r2SCAN with HSE06 band edges + a hydrogenic model with r2SCAN's band mass gives Ir at the C position in β-SiC (under the most favourable growth conditions for the dopant, Δμ_Ir = -0.87 eV and Δμ_C = 0 eV relative to the elemental phases) (remark: not converged with the cell's size; not checked against measurements) a formation energy with Fermi level at valence band top (charge 0) of 5.20 eV.
hybrid DFT (HSE06) gives C at the O position in MgO (space group Fm3̄m) (Δμi = 0 for all elements, relative to the elemental phases) (remark: not checked against measurements) a formation energy with Fermi level at valence band top (charge -2) of 18.59 eV.
r2SCAN with HSE06 band edges gives S on O's site in Si2ON2 (space group Cmc21) (in the growth that favours it most, with chemical potentials relative to the elements of -1.14 eV for S and -4.66 eV for O) (remark: not converged with the cell's size; an unsure finite-size correction; not checked against measurements) a formation energy with Fermi level at valence band top (charge +2) of 0.56 eV and a formation energy with Fermi level at valence band top (charge -3) of 19.70 eV.
hybrid DFT (HSE06) gives Bi on W's site in 2H-WS2 (space group P63/mmc) (with the pure elements as reservoirs) (remark: a lower state may be missing; a hybrid suits this metal reservoir poorly; not checked against measurements) a formation energy with Fermi level at valence band top (charge 0) of 6.76 eV.
r2SCAN with HSE06 band edges predicts that Si at the O position in rutile SnO₂ (under the most favourable growth conditions for the dopant, Δμ_Si = -3.45 eV and Δμ_O = -2.81 eV relative to the elemental phases) (remark: an unsure finite-size correction; not checked against measurements) has a formation energy with Fermi level at valence band top (charge +6) of -7.50 eV, a formation energy with Fermi level at valence band top (charge +5) of -5.85 eV, a formation energy with Fermi level at valence band top (charge +4) of -4.66 eV and a formation energy with Fermi level in mid gap of 1.04 eV.
r2SCAN+rVV10 with HSE06 band edges gives B at the Cd position in wurtzite CdSe (space group P6₃mc) (under the most favourable growth conditions for the dopant, Δμ_B = -0.15 eV and Δμ_Cd = -1.13 eV relative to the elemental phases) (remark: not checked against measurements) a formation energy with Fermi level at valence band top (charge +1) of 0.36 eV and a formation energy with Fermi level in mid gap of 1.16 eV.
r2SCAN with HSE06 band edges gives Si at the Mg position in rutile MgF₂ (under the most favourable growth conditions for the dopant, Δμ_Si = 0 eV and Δμ_Mg = -2.82 eV relative to the elemental phases) (remark: not checked against measurements) a formation energy with Fermi level at valence band top (charge +1) of -2.17 eV and a formation energy with Fermi level at valence band top (charge 0) of 3.88 eV.
r2SCAN+rVV10 with HSE06 band edges + a hydrogenic model with r2SCAN's band mass predicts that the F interstitial in 2H-WSe₂ (space group P6₃/mmc) (under the most favourable growth conditions for the dopant, Δμ_F = -3.09 eV relative to the elemental phase) (remark: a lower state may be missing; not checked against measurements) has a formation energy with Fermi level at valence band top (charge 0) of 2.32 eV.
r2SCAN+rVV10 with HSE06 band edges predicts that interstitial W in zinc-blende InAs (space group F-43m) (in the growth that favours it most, with chemical potentials relative to the elements of 0 eV for W) (remark: a lower state may be missing; the defect may not keep this charge in a larger cell; an unsure finite-size correction; not checked against measurements) has a formation energy with Fermi level at valence band top (charge +5) of 4.64 eV and a formation energy with Fermi level at valence band top (charge +4) of 4.22 eV.
r2SCAN+rVV10 with HSE06 band edges gives C at the S position in 3R-MoS₂ (space group R3m) (3a site, 3-fold coordinated by Mo, average neighbour distance 2.40 Å, at the chemical potentials giving the lowest formation energy, μ_C = 0 eV and μ_S = -1.3 eV referenced to the elements) (remark: not checked against measurements) a formation energy with Fermi level at valence band top (charge 0) of 2.57 eV, a formation energy with Fermi level at valence band top (charge -1) of 3.25 eV, a formation energy with Fermi level at valence band top (charge -2) of 4.68 eV and a formation energy with Fermi level in mid gap of 2.54 eV.
hybrid DFT (HSE06) gives the W interstitial in fluorite CaF₂ (Δμi = 0 for all elements, relative to the elemental phases) (remark: a lower state may be missing; the guest may have taken a host atom's site; an unsure finite-size correction; a hybrid suits this metal reservoir poorly; not checked against measurements) a formation energy with Fermi level at valence band top (charge +5) of -13.10 eV.
r2SCAN with HSE06 band edges predicts that interstitial B in diamond-cubic Ge (space group Fd-3m) (in the growth that favours it most, with chemical potentials relative to the elements of -0.02 eV for B) (remark: an unsure finite-size correction; a lower state may be missing; not checked against measurements) has a formation energy with Fermi level at valence band top (charge 0) of 4.28 eV and a formation energy with Fermi level at valence band top (charge -1) of 4.76 eV.